Calculated properties

Sr₂MgAu₄Si₃ (P-4m2) by r²SCAN -> unscreened intraband plasma energy 4.98 eV, minimum unscreened ħω_p over polarizations 4.90 eV, lowest-energy plasmon 13.18 eV, plasmonic quality factor −ε_1/ε_2 at 633 nm 0.07, solar absorptance of an opaque sample 41 %, fraction of daylight transmitted by a 10-nm-thick film 32 %
MnZn₂Ga (I4/mmm) by r²SCAN -> unscreened intraband plasma energy 6.46 eV, minimum unscreened ħω_p over polarizations 6.38 eV, lowest-energy plasmon 14.32 eV, solar absorptance of an opaque sample 32 %, fraction of daylight transmitted by a 10-nm-thick film 15 %, width of the hyperbolic region 0.00 eV
CaAu₁₂ (I4/mmm) by r²SCAN -> unscreened intraband plasma energy 5.55 eV, minimum unscreened ħω_p over polarizations 5.10 eV, plasmonic quality factor −ε_1/ε_2 at 633 nm 1.3, solar absorptance of an opaque sample 29 %, fraction of daylight transmitted by a 10-nm-thick film 43 %, width of the hyperbolic region 0.00 eV
TiNi9Sn2 (P4/mmm) by r²SCAN -> unscreened intraband plasma energy 2.26 eV, minimum unscreened ħω_p over polarizations 2.08 eV, lowest-energy plasmon 15.88 eV, plasmonic quality factor −ε_1/ε_2 at 633 nm 0.33, solar absorptance of an opaque sample 35 %, fraction of daylight transmitted by a 10-nm-thick film 20 %
VRh4Zn3 (Pmmm) by r²SCAN -> unscreened intraband plasma energy 3.55 eV, minimum unscreened ħω_p over polarizations 2.79 eV, lowest-energy plasmon 18.73 eV, solar absorptance of an opaque sample 39 %, fraction of daylight transmitted by a 10-nm-thick film 15 %, width of the hyperbolic region 0.00 eV
LaCuAg (C2/m) by r²SCAN -> unscreened intraband plasma energy 3.79 eV, minimum unscreened ħω_p over polarizations 2.95 eV, lowest-energy plasmon 10.74 eV, plasmonic quality factor −ε_1/ε_2 at 633 nm 0.45, solar absorptance of an opaque sample 39 %, fraction of daylight transmitted by a 10-nm-thick film 37 %
Tl₂CdMoF₆ (Fm-3m) by r2SCAN+U -> unscreened intraband plasma energy 2.40 eV, lowest-energy plasmon 0.72 eV, threshold photon energy ħω_ib for interband absorption 0.75 eV, energy width of the transparent range above the plasmon 0.03 eV, plasmonic quality factor −ε_1/ε_2 at 633 nm 0.10, solar absorptance of an opaque sample 74 %
Ca₂Cu₃ (Cmce) by r²SCAN -> unscreened intraband plasma energy 4.53 eV, minimum unscreened ħω_p over polarizations 3.27 eV, lowest-energy plasmon 9.42 eV, plasmonic quality factor −ε_1/ε_2 at 633 nm 1.2, solar absorptance of an opaque sample 31 %, fraction of daylight transmitted by a 10-nm-thick film 45 %
La₂Am (R-3m) by r²SCAN -> unscreened intraband plasma energy 2.93 eV, lowest-energy plasmon 9.84 eV, plasmonic quality factor −ε_1/ε_2 at 633 nm 0.34, solar absorptance of an opaque sample 36 %, fraction of daylight transmitted by a 10-nm-thick film 20 %, width of the hyperbolic region 0.00 eV
SrPd₂In₂ (C2/m) by r²SCAN -> unscreened intraband plasma energy 4.69 eV, minimum unscreened ħω_p over polarizations 3.69 eV, lowest-energy plasmon 10.02 eV, plasmonic quality factor −ε_1/ε_2 at 633 nm 0.90, solar absorptance of an opaque sample 35 %, fraction of daylight transmitted by a 10-nm-thick film 40 %
Y₃Cu₂Sn₄ (C2/m) by r²SCAN -> unscreened intraband plasma energy 3.10 eV, minimum unscreened ħω_p over polarizations 2.42 eV, lowest-energy plasmon 13.55 eV, solar absorptance of an opaque sample 48 %, fraction of daylight transmitted by a 10-nm-thick film 26 %, width of the hyperbolic region 0.00 eV
Mo₂RhPt₆ (C2/m) by r²SCAN -> unscreened intraband plasma energy 3.54 eV, minimum unscreened ħω_p over polarizations 2.96 eV, plasmonic quality factor −ε_1/ε_2 at 633 nm 0.19, solar absorptance of an opaque sample 30 %, fraction of daylight transmitted by a 10-nm-thick film 8 %, width of the hyperbolic region 0.00 eV
LaPtP (I4₁md) by r²SCAN -> unscreened intraband plasma energy 2.52 eV, minimum unscreened ħω_p over polarizations 1.91 eV, lowest-energy plasmon 14.00 eV, solar absorptance of an opaque sample 56 %, fraction of daylight transmitted by a 10-nm-thick film 35 %, width of the hyperbolic region 0.00 eV
Eu₂O₂S (P-3m1) by r²SCAN -> unscreened intraband plasma energy 0.99 eV, minimum unscreened ħω_p over polarizations 0.81 eV, lowest-energy plasmon 13.12 eV, solar absorptance of an opaque sample 83 %, fraction of daylight transmitted by a 10-nm-thick film 87 %, width of the hyperbolic region 0.00 eV
Sc₃Zr (P6₃/mmc) by r²SCAN -> unscreened intraband plasma energy 2.82 eV, minimum unscreened ħω_p over polarizations 2.10 eV, lowest-energy plasmon 6.29 eV, solar absorptance of an opaque sample 43 %, fraction of daylight transmitted by a 10-nm-thick film 21 %, width of the hyperbolic region 0.00 eV
SrPdAuSn2 (P4/nmm) by r²SCAN -> unscreened intraband plasma energy 5.27 eV, minimum unscreened ħω_p over polarizations 4.24 eV, lowest-energy plasmon 11.32 eV, plasmonic quality factor −ε_1/ε_2 at 633 nm 0.75, solar absorptance of an opaque sample 33 %, fraction of daylight transmitted by a 10-nm-thick film 35 %
La₂Pt₁₅Ag₂ (R-3m) by r²SCAN -> unscreened intraband plasma energy 3.70 eV, minimum unscreened ħω_p over polarizations 3.43 eV, plasmonic quality factor −ε_1/ε_2 at 633 nm 0.34, solar absorptance of an opaque sample 34 %, fraction of daylight transmitted by a 10-nm-thick film 22 %, width of the hyperbolic region 0.00 eV
CuAu₈Ge₂ (C2/m) by r²SCAN -> unscreened intraband plasma energy 5.54 eV, minimum unscreened ħω_p over polarizations 5.19 eV, plasmonic quality factor −ε_1/ε_2 at 633 nm 0.67, solar absorptance of an opaque sample 29 %, fraction of daylight transmitted by a 10-nm-thick film 24 %, width of the hyperbolic region 0.00 eV
MgNiSi (Pnma) by r²SCAN -> unscreened intraband plasma energy 4.71 eV, minimum unscreened ħω_p over polarizations 3.59 eV, lowest-energy plasmon 17.32 eV, plasmonic quality factor −ε_1/ε_2 at 633 nm 0.44, solar absorptance of an opaque sample 39 %, fraction of daylight transmitted by a 10-nm-thick film 35 %
SrPd₆Ga₁₂ (R-3m) by r²SCAN -> unscreened intraband plasma energy 2.70 eV, lowest-energy plasmon 14.36 eV, plasmonic quality factor −ε_1/ε_2 at 633 nm 0.22, solar absorptance of an opaque sample 35 %, fraction of daylight transmitted by a 10-nm-thick film 15 %, width of the hyperbolic region 0.00 eV
Pt₆Cu₅Sn (Immm) by r²SCAN -> unscreened intraband plasma energy 5.92 eV, minimum unscreened ħω_p over polarizations 5.40 eV, plasmonic quality factor −ε_1/ε_2 at 633 nm 0.17, solar absorptance of an opaque sample 35 %, fraction of daylight transmitted by a 10-nm-thick film 24 %, width of the hyperbolic region 0.00 eV
Sr2MgIr2Ga (Ibam) by r²SCAN -> unscreened intraband plasma energy 2.82 eV, minimum unscreened ħω_p over polarizations 1.63 eV, lowest-energy plasmon 5.98 eV, solar absorptance of an opaque sample 43 %, fraction of daylight transmitted by a 10-nm-thick film 25 %, width of the hyperbolic region 0.00 eV
YFe5 (F-43m) by r²SCAN -> unscreened intraband plasma energy 3.31 eV, lowest-energy plasmon 8.79 eV, plasmonic quality factor −ε_1/ε_2 at 633 nm 0.23, solar absorptance of an opaque sample 38 %, fraction of daylight transmitted by a 10-nm-thick film 19 %, mean imaginary dielectric constant ε₂ due to interband transitions at wavelengths of 800 to 2500 nm 41
Y₂Cu₄Zn₃Al (P-4m2) by r²SCAN -> unscreened intraband plasma energy 5.77 eV, minimum unscreened ħω_p over polarizations 4.38 eV, lowest-energy plasmon 13.24 eV, plasmonic quality factor −ε_1/ε_2 at 633 nm 1.6, solar absorptance of an opaque sample 26 %, fraction of daylight transmitted by a 10-nm-thick film 48 %
Y₂AuGe (Amm2) by r²SCAN -> unscreened intraband plasma energy 2.81 eV, minimum unscreened ħω_p over polarizations 1.93 eV, lowest-energy plasmon 13.64 eV, solar absorptance of an opaque sample 50 %, fraction of daylight transmitted by a 10-nm-thick film 28 %, width of the hyperbolic region 0.09 eV
Y₂Sb (I4/mmm) by r2SCAN+rVV10 -> unscreened intraband plasma energy 2.87 eV, minimum unscreened ħω_p over polarizations 2.16 eV, lowest-energy plasmon 14.15 eV, solar absorptance of an opaque sample 56 %, fraction of daylight transmitted by a 10-nm-thick film 42 %, width of the hyperbolic region 0.00 eV
NbCuSi₂ (P4/nmm) by r²SCAN -> unscreened intraband plasma energy 2.23 eV, minimum unscreened ħω_p over polarizations 2.11 eV, lowest-energy plasmon 20.38 eV, solar absorptance of an opaque sample 48 %, fraction of daylight transmitted by a 10-nm-thick film 16 %, width of the hyperbolic region 0.00 eV
Mg₆ZnSn (Amm2) by r²SCAN -> unscreened intraband plasma energy 6.03 eV, minimum unscreened ħω_p over polarizations 5.92 eV, lowest-energy plasmon 11.84 eV, plasmonic quality factor −ε_1/ε_2 at 633 nm 1.7, solar absorptance of an opaque sample 16 %, fraction of daylight transmitted by a 10-nm-thick film 16 %
Hf₃Zr₃GaBi₂ (P-62m) by r²SCAN -> unscreened intraband plasma energy 1.98 eV, minimum unscreened ħω_p over polarizations 1.37 eV, lowest-energy plasmon 17.01 eV, solar absorptance of an opaque sample 47 %, fraction of daylight transmitted by a 10-nm-thick film 27 %, width of the hyperbolic region 0.00 eV
AgPd₆Se₈ (R-3) by r²SCAN -> unscreened intraband plasma energy 2.20 eV, minimum unscreened ħω_p over polarizations 2.07 eV, lowest-energy plasmon 18.42 eV, plasmonic quality factor −ε_1/ε_2 at 633 nm 0.07, solar absorptance of an opaque sample 45 %, fraction of daylight transmitted by a 10-nm-thick film 28 %
YSb2 (C2/m) by r2SCAN+rVV10 -> unscreened intraband plasma energy 4.32 eV, minimum unscreened ħω_p over polarizations 1.65 eV, lowest-energy plasmon 15.29 eV, solar absorptance of an opaque sample 45 %, fraction of daylight transmitted by a 10-nm-thick film 35 %, width of the hyperbolic region 0.38 eV
In₃Ga₇Sn₂ (P2/m) by r²SCAN -> unscreened intraband plasma energy 7.28 eV, minimum unscreened ħω_p over polarizations 6.95 eV, lowest-energy plasmon 12.81 eV, plasmonic quality factor −ε_1/ε_2 at 633 nm 1.4, solar absorptance of an opaque sample 15 %, fraction of daylight transmitted by a 10-nm-thick film 13 %